formula  symmetry  method  remark  result
Ba1 K1 Sb1  F4̄3m  r2SCAN  doubtful  reciprocal of the direction-averaged inverse hole effective mass 1.185 m0
KIrS2  P3m1  PBEsol+SOC  -  reciprocal of the direction-averaged inverse hole effective mass 1.087 m0
Ba2 O6 Pb1 Sn1  C2/m  HSE06  doubtful  reciprocal of the direction-averaged inverse hole effective mass 0.619 m0
BaYBS4  C2/m  PBEsol  doubtful  reciprocal of the direction-averaged inverse hole effective mass 0.850 m0
Be2SeS  Cmmm  TM  -  reciprocal of the direction-averaged inverse hole effective mass 0.618 m0; mixing enthalpy with respect to P42/mnm BeS and P42/mnm BeSe 6.891 meV/atom
Be1 Cd2 S8 Zn5  R3m  PBEsol  -  reciprocal of the direction-averaged inverse hole effective mass 0.495 m0; G_VRH 29.19 GPa; polycrystalline Young's modulus (Hill) 77.39 GPa; C11 114.7 GPa; C12 51.28 GPa
Be1 Cd2 Se1 Te2  P3m1  PBEsol  -  reciprocal of the direction-averaged inverse hole effective mass 0.184 m0; G_VRH 12.12 GPa; polycrystalline Young's modulus (Hill) 33.42 GPa; C11 54.87 GPa; C12 39.73 GPa
Bi2 K1 Nb1 O6  C2/m  r2SCAN  doubtful  reciprocal of the direction-averaged inverse hole effective mass 2.187 m0
H4 Li1 Na3  Pm3̄m  PBEsol  -  reciprocal of the direction-averaged inverse hole effective mass 0.962 m0; G_VRH 23.07 GPa; polycrystalline Young's modulus (Hill) 53.43 GPa; highest Gamma-point phonon wavenumber of the calculated cell 903.6 cm⁻¹; Voigt-Reuss-Hill Poisson ratio ν_VRH 0.158; longitudinal wave speed c_L in a polycrystal 6.546 km/s
As3 Cd1 O6 Tl1  R3  r2SCAN  doubtful  reciprocal of the direction-averaged inverse hole effective mass 1.221 m0
Ag1 Br8 Cu1 Ga2  C2  r2SCAN+D4  doubtful  reciprocal of the direction-averaged inverse hole effective mass 3.419 m0
Cs1 Mg4 Sb3  P4/mmm  rSCAN  -  reciprocal of the direction-averaged inverse hole effective mass 0.741 m0
Au1 F6 Rb1  R3̄m  r2SCAN  -  reciprocal of the direction-averaged inverse hole effective mass 4.096 m0
Al2CO  I-42d  r2SCAN  -  reciprocal of the direction-averaged inverse hole effective mass 1.310 m0; energy difference ΔE with respect to the R3̄m phase 20.30 meV/atom
Rb2 S4 Sc1 Y1  P3̄m1  PBEsol  -  reciprocal of the direction-averaged inverse hole effective mass 0.621 m0
RbNaPdC2  P3m1  PBEsol  doubtful  reciprocal of the direction-averaged inverse hole effective mass 0.751 m0
Be1 Cd1 Hg3 Te5  P1  r2SCAN  -  reciprocal of the direction-averaged inverse hole effective mass 0.126 m0; highest Gamma-point phonon wavenumber of the calculated cell 404.9 cm⁻¹; mixing enthalpy with respect to I4̄ BeCd₄Te₅ and I4̄ BeHg₄Te₅ 1.498 meV/atom
Sn3SSe5  R3  r2SCAN+rVV10  -  reciprocal of the direction-averaged inverse hole effective mass 0.988 m0
As1 Ba2 Li2 P1  P6̄m2  r2SCAN+D3(BJ)  -  reciprocal of the direction-averaged inverse hole effective mass 0.354 m0
F1 Hf1 N1  R3̄m  r2SCAN+rVV10+SOC  -  reciprocal of the direction-averaged inverse hole effective mass 1.371 m0
Br5 Cl1 Ga1 Lu1 Rb2  P1  LDA  doubtful  reciprocal of the direction-averaged inverse hole effective mass 0.725 m0
Au1 Bi1 Ca1 Sr1  F4̄3m  r2SCAN  -  reciprocal of the direction-averaged inverse hole effective mass 0.127 m0; G_VRH 20.29 GPa; polycrystalline Young's modulus (Hill) 52.46 GPa; C11 90.62 GPa; C12 17.89 GPa
Br2 H5 N1  Imm2  rVV10  doubtful  reciprocal of the direction-averaged inverse hole effective mass 1.805 m0
Al1 Au1 Li1 Y1  F4̄3m  LDA  -  reciprocal of the direction-averaged inverse hole effective mass 0.355 m0; G_VRH 48.22 GPa; polycrystalline Young's modulus (Hill) 123.9 GPa; C11 142.9 GPa; C12 72.15 GPa